First-principles data

With r2SCAN+rVV10, we obtain for La12Co5Ru [C2/m] a La 5d orbital occupancy per atom of 2.2, a barycentre of the filled part of the La 5d band referenced to the Fermi energy of -1.66 eV, a La 4f orbital occupancy per atom of 0.2, a barycentre of the filled part of the La 4f band referenced to the Fermi energy of -1.47 eV, a Co 3d orbital occupancy per atom of 8.0 and a barycentre of the filled part of the Co 3d band referenced to the Fermi energy of -1.61 eV. With DFT-r2SCAN, we obtain for Y8RuIn2 [C2/m] an Y 4d orbital occupancy per atom of 2.0, a barycentre of the filled part of the Y 4d band referenced to the Fermi energy of -1.45 eV, a Ru 4d orbital occupancy per atom of 7.5, a barycentre of the filled part of the Ru 4d band referenced to the Fermi energy of -2.18 eV, an In 5s orbital occupancy per atom of 1.2 and a barycentre of the filled part of the In 5s band referenced to the Fermi energy of -5.89 eV. With r2SCAN+U+rVV10, we obtain for HgFeBr4 [P-42c] a Hg 5d orbital occupancy per atom of 10, an occupied Hg 5d band center relative to the valence band maximum of -6.23 eV, a Fe 3d orbital occupancy per atom of 6.2, an occupied Fe 3d band center relative to the valence band maximum of -3.91 eV, a Br 4p orbital occupancy per atom of 5.5 and an occupied Br 4p band center relative to the valence band maximum of -2.20 eV. With DFT-r2SCAN, we obtain for K2UO2Se2 [C2/m] an O 2p orbital occupancy per atom of 4.3, an occupied O 2p band center relative to the valence band maximum of -3.82 eV, a Se 4p orbital occupancy per atom of 4.7 and an occupied Se 4p band center relative to the valence band maximum of -0.89 eV. With DFT-r2SCAN, we obtain for BiScO4 [Cmmm] an O 2p orbital occupancy per atom of 5.0 and an occupied O 2p band center relative to the valence band maximum of -2.13 eV. With DFT-r2SCAN, we obtain for SrPd4AlSn2 [R-3m] a Pd 4d orbital occupancy per atom of 9.4, a barycentre of the filled part of the Pd 4d band referenced to the Fermi energy of -3.39 eV, an Al 3p orbital occupancy per atom of 2.0, a barycentre of the filled part of the Al 3p band referenced to the Fermi energy of -4.27 eV, a Sn 5s orbital occupancy per atom of 1.4 and a barycentre of the filled part of the Sn 5s band referenced to the Fermi energy of -7.79 eV. Calculations on CoNiB [Fdd2] with DFT-r2SCAN yield a Co 3d orbital occupancy per atom of 7.9, a barycentre of the filled part of the Co 3d band referenced to the Fermi energy of -2.20 eV, a Ni 3d orbital occupancy per atom of 8.8, a barycentre of the filled part of the Ni 3d band referenced to the Fermi energy of -1.99 eV, a B 2p orbital occupancy per atom of 2.7 and a barycentre of the filled part of the B 2p band referenced to the Fermi energy of -4.39 eV. With DFT-r2SCAN, we obtain for Y2Au5Si3 [Cmc21] an Y 4d orbital occupancy per atom of 2.2, a barycentre of the filled part of the Y 4d band referenced to the Fermi energy of -3.19 eV, an Au 5d orbital occupancy per atom of 9.6, a barycentre of the filled part of the Au 5d band referenced to the Fermi energy of -5.39 eV, a Si 3p orbital occupancy per atom of 3.2 and a barycentre of the filled part of the Si 3p band referenced to the Fermi energy of -3.89 eV. Calculations on Y8InSb3Te4 [R-3m] with r2SCAN+rVV10 yield a Te 5p orbital occupancy per atom of 4.6 and a barycentre of the filled part of the Te 5p band referenced to the Fermi energy of -4.22 eV. Calculations on La6PdGe2 [P-62m] with DFT-r2SCAN yield a Ge 4s orbital occupancy per atom of 1.4, a barycentre of the filled part of the Ge 4s band referenced to the Fermi energy of -7.95 eV, a Ge 4p orbital occupancy per atom of 2.9 and a barycentre of the filled part of the Ge 4p band referenced to the Fermi energy of -1.83 eV. Calculations on Cs2ReClF6 [C2/m] with DFT-r2SCAN yield a F 2p orbital occupancy per atom of 5.5 and an occupied F 2p band center relative to the valence band maximum of -5.12 eV. Calculations on NbCoNiGa [F-43m] with DFT-r2SCAN yield a Nb 4d orbital occupancy per atom of 4.4, a barycentre of the filled part of the Nb 4d band referenced to the Fermi energy of -3.33 eV, a Co 3d orbital occupancy per atom of 7.8, a barycentre of the filled part of the Co 3d band referenced to the Fermi energy of -2.74 eV, a Ni 3d orbital occupancy per atom of 8.8 and a barycentre of the filled part of the Ni 3d band referenced to the Fermi energy of -2.56 eV. With DFT-r2SCAN, we obtain for HoMo2SbO9 [C2/c] a Sb 5p orbital occupancy per atom of 1.5, an occupied Sb 5p band center relative to the valence band maximum of -3.11 eV, an O 2p orbital occupancy per atom of 4.8 and an occupied O 2p band center relative to the valence band maximum of -2.62 eV. With DFT-r2SCAN, we obtain for Pd4Cu3In2 [C2/m] an In 5p orbital occupancy per atom of 2.2 and a barycentre of the filled part of the In 5p band referenced to the Fermi energy of -3.71 eV. Calculations on Ba3Nb2S9 [P21/c] with r2SCAN+rVV10 yield a Ba 5p orbital occupancy per atom of 6.0, an occupied Ba 5p band center relative to the valence band maximum of -12.16 eV, a Nb 4d orbital occupancy per atom of 3.9, a S 3p orbital occupancy per atom of 4.7 and an occupied S 3p band center relative to the valence band maximum of -2.01 eV. Calculations on LaMg5Ni [Cmcm] with DFT-r2SCAN yield a La 5d orbital occupancy per atom of 3.2, a barycentre of the filled part of the La 5d band referenced to the Fermi energy of -1.68 eV, a La 4f orbital occupancy per atom of 0.2, a barycentre of the filled part of the La 4f band referenced to the Fermi energy of -1.22 eV, a Ni 3d orbital occupancy per atom of 9.0 and a barycentre of the filled part of the Ni 3d band referenced to the Fermi energy of -1.64 eV.